r2SCAN ΔSCF on r2SCAN+rVV10 geometries gives a Sn atom (bonded to 2 N, and to Al of the surface) of intact adsorbed Sn(NMe2)4 on adsorbate-free Al(111) (surface concentration Γ = 0.91 nm⁻²) (remark: its lab check passed, but had no case like this; partly dissociated, with a bond stretched by over 18%; its calibration, in a metal, may not carry over; at best metastable, as a reacted form is lower) a core-level Sn 3d5/2 binding energy (from the Fermi level, calibrated to one measured line) of 485.35 eV.
PBEsol ΔSCF on r2SCAN+rVV10 geometries predicts that a Sn atom (bonded to 2 N, and to 2 Si of the surface) of intact adsorbed Sn(NMe2)4 on bare (001) surface of C54-TiSi₂ (surface concentration Γ = 0.64 nm⁻²) (remark: its lab check passed, but had no case like this; the thin slab distorts; the surface is metastable, as it has a lower form; partly dissociated, with a bond stretched by over 18%; its calibration, in a metal, may not carry over; at best metastable, as a reacted form is lower) has a core-level Sn 3d5/2 binding energy (from the Fermi level, calibrated to one measured line) of 485.64 eV.
PBEsol ΔSCF on r2SCAN+rVV10 geometries gives a Sn atom (in C8H21N2Sn; bonded to 2 N and C, and to O of the surface) of the adsorbed product of the step O-H* + Sn(tBu)(NMe2)3 → O-Sn(tBu)(NMe2)2* + HNMe2 on α-cristobalite SiO₂(101) surface with 4.9 single silanol groups per nm² (surface concentration Γ = 0.61 nm⁻²) (remark: its lab check passed, but had no case like this; its calibration, in a metal, may not carry over; the product may have lower forms) a core-level Sn 3d5/2 binding energy (from the vacuum level of the adsorbate-free surface, calibrated to one measured line) of 492.29 eV.
HSE06 ΔSCF on r2SCAN+rVV10 geometries gives a Sn atom (in C4H12N2Sn; bonded to 2 N, and to 2 O of the surface) of the adsorbed product of the step O-H* + O-Sn(NMe2)3* → (O)2Sn(NMe2)2* + HNMe2 (earlier: Sn(NMe2)4 binds at O-H and loses NMe2 as HNMe2) on a-InGaZnO₄ (6.9 OH/nm²) (surface concentration Γ = 0.86 nm⁻²) (remark: its lab check passed, but had no case like this; one small patch, and a learned potential made the glass; the surface is metastable, as it has a lower form; its calibration, in a metal, may not carry over; the product may have lower forms) a core-level Sn 3d5/2 binding energy (from the vacuum level of the adsorbate-free surface, calibrated to one measured line) of 491.06 eV.